First-principles data

1. ScInAl$_{2}$O$_{6}$ (R32), 100% unlike-species pairs, R32 ordering: r2SCAN meta-GGA (remark: doubtful: it includes the strain energy of another functional's geometry) energy per atom referenced to the R3 atomic arrangement 3.931 meV/atom
2. ordered Al$_{1.5}$Ga$_{0.5}$O$_{3}$ (R-3), 50% unlike-species pairs, R-3 ordering: PBE+D3(BJ) (remark: doubtful: it includes the strain energy of another functional's geometry) energy per atom referenced to the R3 atomic arrangement 3.193 meV/atom
3. InGaAl2O6 (R32), R32 order with 100% unlike pairs: PBEsol+D3(BJ) (remark: doubtful: it includes the strain energy of another functional's geometry) energy per atom referenced to the R3 atomic arrangement 33.13 meV/atom
4. Sc$_{3}$GaO$_{6}$ (R-3): GGA-PBE energy per atom referenced to the R3 atomic arrangement -5.307 meV/atom